First-principles data

[r2SCAN] 3C-SiC (F-43m) with Sb on 0.926% of the C sites (4.5×10²⁰ cm⁻³), periodic array of neutral dopants, at the undoped r2SCAN lattice (remark: the same calculation in HSE06 missed its lab check): Δm*_opt/m*_opt due to SOC (rigid-band undoped host, same electron count) = 0.0 %
[LDA] Pca2_1 HfO₂:W with 6.25% W and 3.12% charge-compensating vacancies, both on the cation sublattice, σ = 0, Hf₂₉W₂O₆₄ SQS (one configuration), homogeneous P reversal through Pbcm, O anions traversing the metal planes (remark: the same calculation in r2SCAN+rVV10 missed its lab check; real films switch at far lower fields): forward-switching intrinsic E_c, from the steepest gradient of the energy–polarization path = 20.5 MV/cm, backward intrinsic coercive field (maximum-slope estimate from the switching path) = 22.2 MV/cm
[HISS] H interstitial in amorphous In-Ga-Zn-O (In:Ga:Zn = 1:1:4), sample #1 (156 atoms), Fermi level at the CBM, relative to ½H₂ (remark: a learned potential made the glass; the activation energy is too high, to judge by measurements; the highest saddle's energy is only estimated): ΔE_f(min) + ΔE_m(long-range) for charge state +1 = 0.70 eV
[PBEsol on r²SCAN+rVV10 geometries] perovskite SrTiO3 with 1 Cd for Sr in 8 formula units, stress-free, space group C2, pseudocubic axes a ≤ b ≤ c (remark: not checked against measurements): avg. Sr Born effective charge (BEC, aa component) = 2.53 e, ⟨Z*_bb⟩ of Sr = 2.53 e, mean Sr Born charge Z* parallel to the c axis = 2.56 e, avg. Cd Born effective charge (BEC, aa component) = 2.56 e, ⟨Z*_bb⟩ of Cd = 2.56 e, mean Cd Born charge Z* parallel to the c axis = 2.78 e
[r²SCAN+rVV10] SiOCH model surface of methylated a-SiO₂ (2.8 Si-CH₃/nm², 1.4 OH/nm²), reaction OH* + CF3C2H4SH → C3H4F3S* + H2O, supercell area of 1.45 nm² (remark: one patch of a glass that a learned potential made; the slab may have a lower form): d_TS(H–O) of the bond formed in the reaction = 1.11 Å, d_TS(Si–S) of the bond formed in the reaction = 2.45 Å, S–H separation at the saddle point for the bond that breaks = 1.77 Å, Si–O separation at the saddle point for the bond that breaks = 1.79 Å, lower limit of the transition-state imaginary frequency = 511 cm^-1, ZPE correction to E_TS (reference: separated reactants) = -0.01 eV
[RPBE//r²SCAN+rVV10] F/Si(100)-(2×1) with F-Si-Si-F dimers, etch step F2(g) → F (on a further Si and a further Si) + F (on the site's neighbour Si), with the surface's Si-Si parted (the first reaction of F2 near the Si-Si dimer bond of (*Si)2(*SiF)SiF; biaxially strained by -2%), in-plane cell area of 1.14 nm² (remark: not checked against measurements): adsorption energy of the pre-reaction complex (negative if exothermic) = 0.11 eV, E(product) − E(separated reactants) = -5.63 eV
[ωB97M-V//ωB97X-D3(BJ)] gas-phase dissociation NEt⁻ → CH3CHN + H⁻, parent molecule: ethylnitrene (remark: not checked against measurements): fragmentation energy at 0 K = 0.73 eV
[r²SCAN-D4//PBE0-D3(BJ)] the gas-phase reaction BMe2(NHMe) → BMe2 + NHMe (remark: not checked against measurements): DH_298 (bond dissociation enthalpy) = 508.7 kJ mol⁻¹
[RPBE-D3//r²SCAN+rVV10] TaCl5 adsorbed on bare Cu2O(111), coverage 0.81 per nm², intact (remark: not checked against measurements; distant slab atoms move, so it may depend on the cell's size; the surface is metastable, as it has a lower form): binding energy to the surface (negative if bound) = -3.00 eV
[TASK on r²SCAN geometries] InP (space group F-43m) doped with 6.1×10²⁰ cm⁻³ Se occupying 3.12% of the P sublattice, neutral dopants in a periodic supercell, lattice constants fixed at the undoped r2SCAN+rVV10 values, without SOC (remark: the same calculation in HSE06 missed its lab check): calculated change in E_g with doping (host-like valence edge to host-like conduction edge) = -0.039 eV
[RPBE] Si at the Σ11(113)[1-10] STGB in bcc Mo, 1.01 solutes per nm² of boundary (remark: the same calculation in r2SCAN missed its lab check): segregation energy at the most stable site, relative to the most stable site in bulk Mo (negative = bound) = -1.26 eV
[LAK on r²SCAN geometries] amorphous oxide of In and Zn in the atomic ratio 1:3, Zn atom (bonded to 4 O; 3.90 Å from the defect) at interstitial H (charge +1; as a hydroxyl; nearest metals Zn at 2.3 Å, In at 2.7 Å, Zn at 2.7 Å, Zn at 2.8 Å and In at 2.8 Å) (remark: such values missed their lab check; a learned potential made the glass): ⁶⁷Zn quadrupolar coupling constant C_Q = -16.6 MHz